When YAlO3 (yttrium aluminum oxide) in No. 74 is calculated with optB86b-vdW (remark: doubtful: it includes the strain energy of another functional's geometry), the E_form is -3.60 eV per atom. In experiments on YAlO3 (perovskite, Pnma), the formation enthalpy is -1813.4 kJ/mol (298 K). When PdNiGaAs in Pmn21 is calculated with DFT-PBEsol, the E_form is -0.43 eV per atom. We ran rSCAN on Cs2TeCl6 in No. 225 (remark: doubtful: it includes the strain energy of another functional's geometry) and found that its E_form is -1.47 eV per atom. We ran DFT-PBE on Ba2TiSnO6 (barium titanium tin oxide) in No. 225 and found that its E_form is -2.67 eV per atom. When ordered Sn0.5Ge0.5O2 in No. 14 is calculated with RPBE (remark: doubtful: it includes the strain energy of another functional's geometry), the E_form is -1.15 eV per atom. When tetragonal TlSe is calculated with DFT-PBEsol, the E_form is -0.25 eV per atom. Measurements on it find a formation enthalpy of -61.3 kJ/mol (298 K). We ran DFT-PBE on GeSb2Se2Te2 in No. 166 (remark: doubtful: it includes the strain energy of another functional's geometry) and found that its E_form is -0.03 eV per atom. When Ni2RhTe4 (nickel rhodium telluride) in No. 12 is calculated with MACE-MPA-0 (machine-learned potential), the E_form is -0.30 eV per atom. When Mg3PSb in No. 67 is calculated with PET-OMAD-S (machine-learned potential), the E_form is -0.36 eV per atom. When NdMn6Si3Ge3 in No. 156 is calculated with MACE-MPA-0 (machine-learned potential), the E_form is -0.35 eV per atom. When In3Al3P4As2 in Cm is calculated with MACE-MPA-0+D3(BJ) (machine-learned potential), the E_form is -0.34 eV per atom. We ran DFT-r2SCAN on the Ti-Co-Hg compound TiCo2Hg in No. 225 and found that its E_form is 0.09 eV per atom. When Al2H3P3O9 in No. 176 is calculated with SevenNet-0 (machine-learned potential), the E_form is -2.09 eV per atom. When ordered YSc1.5In0.5AlN4 in No. 6 is calculated with DFT-PBEsol, the E_form is -1.45 eV per atom. When IrTe2 (iridium telluride) in No. 12 is calculated with DFT-PBEsol, the E_form is -0.32 eV per atom. We ran DFT-PBE on Hf2S (hafnium sulfide) in No. 194 and found that its E_form is -1.03 eV per atom. When ZnGeO3 in Cm is calculated with SevenNet-0 (machine-learned potential), the E_form is -1.45 eV per atom. When ordered Ga0.8Al0.2Sb in No. 160 is calculated with SevenNet-l3i5+D3(BJ) (machine-learned potential), the E_form is -0.09 eV per atom. We ran MACE-MPA-0 (machine-learned potential) on Sc3GaO6 (scandium gallium oxide) in No. 148 and found that its E_form is -3.17 eV per atom. When ordered Sc0.5Al0.25In0.25N in No. 47 is calculated with DFT-PBE (remark: doubtful: it includes the strain energy of another functional's geometry), the E_form is -1.05 eV per atom. We ran MACE-MPA-0 (machine-learned potential) on La4Hf2ZrO12 (lanthanum hafnium zirconium oxide) in No. 148 and found that its E_form is -3.65 eV per atom. When In2SiGeO7 in No. 8 is calculated with PBE+D3(BJ) (remark: doubtful: it includes the strain energy of another functional's geometry), the E_form is -1.91 eV per atom. When GaAlNP in Pmn21 is calculated with DFT-r2SCAN, the E_form is -0.57 eV per atom. We ran DFT (LDA) on the Mn-Ga compound Mn3Ga in No. 194 and found that its E_form is -0.01 eV per atom.